Simulation summary

When an ordered monolayer of the alkene C12H7F17 (C-H* + R-CH=CH2 → C-CH2CH2R*, R = 1H,1H,2H,2H-perfluorodecyl) on diamond(111) surface whose top C atoms each carry one H (2.61 molecules/nm², 1 per cell) is calculated with BEEF-vdW on rev-vdW-DF2 geometries (remark: not checked against measurements), the grafting energy per molecule from the vapour onto the ungrafted surface (favourable when negative) is -0.68 eV.

When an ordered monolayer of the phosphonic acid C12H11O3P (R-PO(OH)2 → RPO3H* + ½ H2, R = biphenyl-4-yl) on bare Al(111) substrate (3.63 molecules/nm², 1 per cell) is calculated with BEEF-vdW on rev-vdW-DF2 geometries (remark: not checked against measurements; a thicker slab binds a little more weakly), the grafting energy per molecule from the vapour onto the ungrafted surface (favourable when negative) is -2.81 eV.

We ran optB88-vdW on rev-vdW-DF2 geometries on an ordered monolayer of the carboxylic acid C9H18O2 (R-COOH → RCOO* + ½ H2, R = octyl) on bare Nb(110) substrate (4.34 molecules/nm², 1 per cell) (remark: not checked against measurements; a carboxylate has bent over, and binds through its carbon too) and found that its grafting energy per molecule from the vapour onto the ungrafted surface (favourable when negative) is -4.04 eV.

When an ordered monolayer of the carboxylic acid C19H38O2 (R-COOH → RCOO* + ½ H2, R = octadecyl) on clean TiN(100) surface (3.2 molecules/nm², 2 per cell) is calculated with BEEF-vdW on rev-vdW-DF2 geometries (remark: not checked against measurements), the grafting energy per molecule from the vapour onto the ungrafted surface (favourable when negative) is -3.20 eV and the φ (uncoated substrate) is 3.15 eV.

We ran r²SCAN+rVV10 on rev-vdW-DF2 geometries on an ordered monolayer of the sulfonic acid C6H6O3S (R-SO3H → RSO3* + ½ H2, R = phenyl) on bare Mo(110) substrate (4.77 molecules/nm², 2 per cell) (remark: not checked against measurements) and found that its grafting energy per molecule from the vapour onto the ungrafted surface (favourable when negative) is -3.16 eV and its φ (uncoated substrate) is 4.76 eV.

When an ordered monolayer of the phosphonic acid C8H19O3P (R-PO(OH)2 → RPO3H* + ½ H2, R = octyl) on bare Pd(111) substrate (4.36 molecules/nm², 2 per cell) is calculated with r²SCAN+rVV10 on rev-vdW-DF2 geometries (remark: not checked against measurements; r2SCAN+rVV10's magnetism here may be an artefact), the grafting energy per molecule from the vapour onto the ungrafted surface (favourable when negative) is -1.79 eV and the φ (uncoated substrate) is 5.34 eV.

When an ordered monolayer of the thiol C12H26S (R-SH → RS* + ½ H2, R = dodecyl) on bare ZrN(100) (4.77 molecules per nm², 1 per cell) is calculated with BEEF-vdW on rev-vdW-DF2 geometries (remark: not checked against measurements), the grafting energy per molecule from the vapour onto the ungrafted surface (favourable when negative) is -2.42 eV and the φ (uncoated substrate) is 2.72 eV.

We ran rev-vdW-DF2 on an ordered monolayer of the phosphonic acid C10H6F17O3P (R-PO(OH)2 → RPO3H* + H*, R = 1H,1H,2H,2H-perfluorodecyl, H* on a surface anion) on bare tetragonal SrTiO3(001), SrO-ended (2.2 molecules/nm², 2 per cell) (remark: not checked against measurements; protons moved, so the layer isn't quite the equation's product; includes a rearrangement of the surface) and found that its grafting energy per molecule from the vapour onto the ungrafted surface (favourable when negative) is -4.01 eV and its ΔE_rxn per unit area (vs uncoated surface + gas, negative if exothermic) is -8.8 eV/nm².

We ran rev-vdW-DF2 on an ordered monolayer of the carboxylic acid C7H5F9O2 (R-COOH → RCOO* + H*, R = 1H,1H,2H,2H-perfluorohexyl, H* on a surface anion) on bare wurtzite ZnO(10-10) (1.99 molecules per nm², 1 per cell) (remark: not checked against measurements) and found that its grafting energy per molecule from the vapour onto the ungrafted surface (favourable when negative) is -2.90 eV and its ΔE_rxn per unit area (vs uncoated surface + gas, negative if exothermic) is -5.8 eV/nm².

When an ordered monolayer of the thiol C8H18S (R-SH → RS* + H*, R = octyl, H* on a surface anion) on bare MgO(100) (3.79 molecules per nm², 1 per cell) is calculated with optB88-vdW on rev-vdW-DF2 geometries (remark: not checked against measurements; protons moved, so the layer isn't quite the equation's product), the grafting energy per molecule from the vapour onto the ungrafted surface (favourable when negative) is -1.41 eV.

We ran rev-vdW-DF2 on an ordered monolayer of the phosphonic acid C18H39O3P (R-PO(OH)2 → RPO3* + H2, R = octadecyl) on bare Au(111) substrate (3.92 molecules/nm², 2 per cell) (remark: not checked against measurements; without the herringbone reconstruction) and found that its grafting energy per molecule from the vapour onto the ungrafted surface (favourable when negative) is -0.19 eV, its ΔE_rxn per unit area (vs uncoated surface + gas, negative if exothermic) is -0.7 eV/nm² and its φ (uncoated substrate) is 5.49 eV.

We ran rev-vdW-DF2 on an ordered monolayer of the thiol C18H38S (R-SH → RS* + ½ H2, R = octadecyl) on bare Ti(0001) substrate (3.85 molecules/nm², 2 per cell) (remark: not checked against measurements; r2SCAN+rVV10's magnetism here may be an artefact; without spin, though the layer may be magnetic) and found that its grafting energy per molecule from the vapour onto the ungrafted surface (favourable when negative) is -4.33 eV and its ΔE_rxn per unit area (vs uncoated surface + gas, negative if exothermic) is -16.7 eV/nm².

We ran BEEF-vdW on rev-vdW-DF2 geometries on an ordered monolayer of the thiol C12H23F3S (R-SH → RS* + ½ H2, R = 12,12,12-trifluorododecyl) on bare Ni(111) substrate (3.85 molecules/nm², 1 per cell) (remark: not checked against measurements) and found that its grafting energy per molecule from the vapour onto the ungrafted surface (favourable when negative) is -1.71 eV and its φ (uncoated substrate) is 5.28 eV.

When an ordered monolayer of the thiol C8H18S (R-SH → RS* + ½ H2, R = octyl) on clean TiC(100) surface (4.29 molecules/nm², 2 per cell) is calculated with optB88-vdW on rev-vdW-DF2 geometries (remark: not checked against measurements), the grafting energy per molecule from the vapour onto the ungrafted surface (favourable when negative) is -1.58 eV.

We ran r²SCAN+rVV10 on rev-vdW-DF2 geometries on an ordered monolayer of the carboxylic acid C9H18O2 (R-COOH → RCOO* + H*, R = octyl, H* on a surface anion) on bare rutile GeO2(110) (3.74 molecules/nm², 2 per cell) (remark: not checked against measurements; sensitive to the slab's thickness) and found that its grafting energy per molecule from the vapour onto the ungrafted surface (favourable when negative) is -2.83 eV.

When an ordered monolayer of the sulfonic acid C10H5F17O3S (R-SO3H → RSO3* + H*, R = 1H,1H,2H,2H-perfluorodecyl, H* on a surface anion) on bare β-Ga2O3(010) (1.46 molecules/nm², 1 per cell) is calculated with optB88-vdW on rev-vdW-DF2 geometries (remark: not checked against measurements; the uncoated surface has a lower, rebuilt form), the grafting energy per molecule from the vapour onto the ungrafted surface (favourable when negative) is -4.57 eV.